DFT results

r2SCAN+rVV10 gives CdCu2SiTe4 (Pmn21) a density of 5.86 g/cc, an energy relative to competing phases of 11 meV/atom and an atomisation energy per atom of 3.26 eV atom⁻¹. When CdCu2SiTe4 (tetragonal, I-42m) is measured, the density is 5.8811 g/cm³ (calculated from X-ray cell). DFT-r2SCAN gives HeMg6Nb2Rh8 (Fmmm) (NM calculation) an average volume per atom of 14.7 Å^3/atom. r2SCAN+rVV10 predicts that ZnCaO2 (Pnma) has a calculated band gap of 2.61 eV. r2SCAN, against HSE06's band edges gives V on Cu's site in Cu2GeTeS2 (Imm2) a defect PL peak position of 0.74 eV and a classical capture barrier of 1.19 eV. the study of a defect (r2SCAN, against HSE06's band edges) gives interstitial F in ZrMoO5 (C2/c) a defect formation energy for a midgap Fermi level, minimized over the allowed atomic chemical potentials of 0.60 eV and a mid-gap formation enthalpy ΔHf of the F interstitial (Δμ_F = 0 relative to the element) of -2.20 eV. r2SCAN+rVV10 gives the (110) GaPt4BaGe surface (Cmmm) a workfunction of 2.56 eV. DFT-r2SCAN predicts that the Cu_{i} defect in Ti8ON3 (C2/m) has a relaxation volume of one Cu interstitial of 11.7 Å3 and a change in total magnetic moment of the cell on adding one Cu atom of 0.00 Bohr magnetons. DFT-r2SCAN gives Pt6PdSc (P4/mmm) a magnetic moment of 0.00 μB/atom. DFT-PBEsol gives the (01-12) PdRb6Ge2 surface (R-3m) a surface energy σ of 0.13 J/m². DFT-r2SCAN predicts that osmium monosilicide (Pm-3m) has a heat of formation of -0.35 eV atom⁻¹. In the lab, OsSi (P213) shows a formation enthalpy of -65.2 kJ/mol (298 K). r2SCAN, for its lowest face gives BiNbTi2 (P4/mmm) a specific surface energy of 1.01 J/m² and a work function of 4.72 eV. DFT-HSE06 predicts that Cd4TeSe3 (I-42m) has a calculated band gap of 1.46 eV. r2SCAN+rVV10 gives WNb3S8 (R3m) (remark: the magnetic order is undecided) a magnetic moment of 0.21 μB/atom. r2SCAN+rVV10 gives Sn12FePb3Te16 (R3m) a largest site-resolved magnetic moment of 3.44 Bohr magnetons, a volume magnetization μ0M of 0.00 T and a min(E_non-FM) − EFM of -7 meV per magnetic atom. DFT-r2SCAN predicts that the (100) SrMo2O11Se2 surface (P-1) has an ionization potential (IP) of 7.68 eV. DFT-r2SCAN predicts that Ta32Ge32C (R3) (NM calculation) has a density of 12.55 g/cc, an atomisation energy per atom of 6.22 eV atom⁻¹ and a density of states at the Fermi energy of 0.296 per eV per atom. r2SCANh gives Zn4Cd4Mg8SeS15 (Cm) a heat of formation of -1.29 eV atom⁻¹. G0W0@r2SCAN, before the exciton predicts that orthorhombic Y2TiO5 (Pnma) has a calculated Eg (G0W0, no excitonic correction) of 5.80 eV. DFT-r2SCAN gives the (001) Cd4PdSr surface (Pmma) a surface energy σ of 0.74 J/m². the study of adsorption in HSE06+D4 (starting from r2SCAN+rVV10's structures) predicts that the (010) Zn2HgSe3 surface (Cc) has a HSE06-D4 Ead of O of 2.49 eV, a HSE06-D4 Ead of S of 0.72 eV and a ΔE_O* − ΔE_S* at the HSE06-D4 level of 1.772 eV. r2SCAN+rVV10 gives the (041) Bi2Ag2Ca surface (Cmcm) a surface energy σ of 0.68 J/m². r2SCAN+rVV10 predicts that In2SeS5 (P1) has a magnetic moment of 0.00 μB/atom. DFT-r2SCAN gives the neutral V_{Se} defect in Pd3K2Se4 (Fddd) a change in net spin moment caused by a single vacancy of 0.00 Bohr magnetons. DFT-r2SCAN gives the neutral V_{Si} defect in tristrontium magnesium disilicate (C2/c) (silicon chemical potential at its upper limit) a ΔEf of 13.05 eV. a learned potential, on slabs that it relaxed and DFT didn't gives Bi5S7 (C2/m) an area-weighted surface energy of the Wulff shape (MLIP-relaxed slabs, no DFT relaxation) of 0.39 J/m², a percentage area of the dominant form in the equilibrium habit, from slabs optimised with a machine-learned interatomic potential and not DFT of 22 %, an equilibrium morphology flatness from MLFF-optimised slabs without DFT re-optimisation of 1.226, a Wulff shape elongation (MLIP-relaxed slabs, no DFT relaxation) of 1.06 and a sphericity Ψ of the Wulff construction from slabs optimized with a machine-learned interatomic potential and not with DFT of 0.94. r2SCAN+rVV10 gives Mg2ScSbO6 (R3) a heat of formation of -2.81 eV atom⁻¹. DFT-r2SCAN gives the (100) surface of L10 TiGa (P4/mmm) a workfunction of 4.49 eV. HSE06, as a correction to r2SCAN+rVV10 gives the (11-1) Zn2Si2As3P surface (C2) (remark: about 0.3 eV less on a face of like energy) a HSE06 ionization potential of 5.50 eV and an EA (HSE06) of 3.73 eV. r2SCAN+rVV10 predicts that the (02-21) MoSr3O6 surface (R-3) has a surface energy σ of 1.00 J/m². DFT-r2SCAN predicts that Co7Fe (Fm-3m) has an average volume per atom of 11.0 Å^3/atom. DFT-r2SCAN predicts that Al4Fe3Mn2 (C2/m) has a K0 of 110 GPa. optB86b-vdW predicts that Sb2S (P-3m1) has a density of 5.63 g/cc, an energy relative to competing phases of 46 meV/atom and a density of states at the Fermi energy of 0.05 per eV per atom.